crystal; space group; method; result
tetragonal GeRu2Y3; P4/mmm; DFT (r2SCAN); "shear modulus 45.2 GPa; E-modulus 118 GPa; Poisson's ratio (μ) 0.31; mass per unit volume 7.30 g/cm³; B 104 GPa; elastic anisotropy (universal index) 0.04"
monoclinic C4H12N2O9SU; C2/m; r2SCAN+rVV10; atomic volume 10.1 Å³/atom
monoclinic Ag2F6HgZn; P2_1/c; DFT (r2SCAN); "shortest Zn–F bond length 2.02 angstrom; shortest Hg–F bond length 2.29 angstrom; shortest Ag–F bond length 2.40 angstrom"
rhombohedral As4Te3; R-3m; r2SCAN+rVV10; "interband ε_2 at 3 eV 11; interband ε_2 at 5 eV 3.4"